[LDA] α-cristobalite silicon(IV) oxide [P41212], (100) facet, thickness t = 5.0 Å: electron affinity = 2.2 eV [experiment: SiO2 (phase not stated): electron affinity = 0.9 eV]
[PBE] β-hafnium nitride iodide, 2D sheet, 1L (remark: doubtful: it includes the strain energy of another functional's geometry): formation energy = -1.6 eV per atom
[PBEsol] BaGa3Au2 [P-3m1]: volume = 22 Å³ per atom
[PBE] Ni5Te8 [P-3m1]: density of states within about 0.4 eV of the Fermi level = 0.606 states/eV per atom
[PBE] Hf4C3N [R-3m], (11-20) surface, 6.5 Å film (remark: doubtful: it includes the strain energy of another functional's geometry): surface energy = 3.5 J/m²
[PBEsol] zinc-blende tin monocarbide, (110) facet, film thickness: 5.4 Å, termination: H: calculated band gap = 2.3 eV
[r²SCAN] Ga3As2Sb [P3m1], germanium on the antimony site (site 2 of 2), 1/6 substitution: substitution energy = 0.3 eV
[LDA] C54 titanium digermanide [Fddd], (100) facet, thickness t = 6.2 Å: work function = 4.3 eV
[HSEsol] SnGe2Se2Te [P3m1], (11-20) surface, 4.1 Å film: calculated band gap = 1.5 eV
[r²SCAN] dirhodium trioxide [R-3c], (0001) facet, thickness t = 9.3 Å (remark: doubtful: it includes the strain energy of another functional's geometry): surface energy = 1.6 J/m²
[GW (G₀W₀@PBEsol)] NaCl-type strontium monoselenide: calculated band gap = 3.3 eV [experiment: optical gap = 3.73 eV (NaCl type, 300 K, absorption edge)]
[PBE] D022 titanium trialuminide [I4/mmm], (100) facet, thickness t = 7.6 Å: work function = 4.4 eV